crystal & space group & functional & remark & ΔE$_{mix}$ vs. C2/m Pb$_3$GeSe$_4$ and C2/m SnPb$_3$Se$_4$ [meV per atom] \\
\hline
ordered Sn$_{0.5}$Ge$_{0.5}$Pb$_3$Se$_4$ & Cm & DFT-HSE06 & doubtful: it includes the strain energy of another functional's geometry & -0.322 \\